Computed values

Compound; Space group; System; Functional; Remark; Surface energy [J/m²]
PrAlH6; R-3m; (11-20) slab, 9.4 Å thick film; r2SCAN; doubtful: it includes the strain energy of another functional's geometry; 0.48